Calculated properties

gas-phase protonolysis TS for Sn(OH)3Cl + H2O → Sn(OH)4 + HCl, via the spin-singlet route by ωB97X-D3(BJ) => imaginary-mode wavenumber (magnitude) 454 cm-1, Hirshfeld group charge Q of the atoms originating from the first reactant -0.04 e
the transition state of the gas-phase ligand exchange TaBr5 + GeH4 → TaHBr4 + GeH3Br, singlet path by ωB97X-D3(BJ) => imaginary-mode wavenumber (magnitude) 236 cm-1, length of the additional Ta-Ge bond between the two reactants 3.33 angstrom, Mayer bond order of the additional Ta–Ge bond between the two reactants 0.16, Hirshfeld group charge Q of the atoms originating from the first reactant -0.08 e
transition state of the gas-phase ligand exchange Ni(Me-amd)2 + SiH2Cl2 → Ni(Me-amd)Cl + SiH2ClN(C(CH3)(NCH3))(CH3), triplet path, step 2 of 2; Me-amd: N,N'-dimethylacetamidinate by ωB97X-D3(BJ) => imaginary-mode wavenumber (magnitude) 100 cm-1, Hirshfeld group charge Q of the atoms originating from the first reactant 0.26 e, net spin population on the first reactant fragment 1.95
the transition state of the gas-phase oxidative addition Rh(CH2CHCH2)(CO)2 + SiHCl3 → RhH(CH2CHCH2)(SiCl3)(CO)2, singlet path by ωB97X-D3(BJ) => imaginary-mode wavenumber (magnitude) 54 cm-1, Hirshfeld group charge Q of the atoms originating from the first reactant 0.06 e
transition state for protolytic elimination of HBr from MoBr4 + (CH3)3CNH2 to form Mo((CH3)3CNH)Br3 in the gas phase, triplet pathway by ωB97X-D3(BJ) => imaginary-mode wavenumber (magnitude) 452 cm-1, Hirshfeld group charge Q of the atoms originating from the first reactant -0.12 e, net spin population on the first reactant fragment 1.91
TS of the oxidative addition NiCl2(g) + N2H4(g) → Ni(NH2)2Cl2(g), via the spin-singlet route by ωB97X-V (remark: spin-contaminated) => imaginary-mode wavenumber (magnitude) 367 cm-1, Hirshfeld group charge Q of the atoms originating from the first reactant -0.32 e, first-reactant net spin population, absolute value 0.01
gas-phase protonolysis TS for SiH2I2 + PH3 → PH2SiHI2 + H2, via the spin-singlet route by ωB97X-D3(BJ) => imaginary-mode wavenumber (magnitude) 1634 cm-1, length of the additional H-P bond between the two reactants 2.17 angstrom, Mayer bond order of the additional H–P bond between the two reactants 0.14, Hirshfeld group charge Q of the atoms originating from the first reactant -0.23 e
transition state of the gas-phase oxidative addition Ru(cymene) + HF → RuH(cymene)F, singlet path, step 2 of 2; cymene: p-cymene by ωB97X-D3(BJ) => imaginary-mode wavenumber (magnitude) 1417 cm-1, Hirshfeld group charge Q of the atoms originating from the first reactant 0.10 e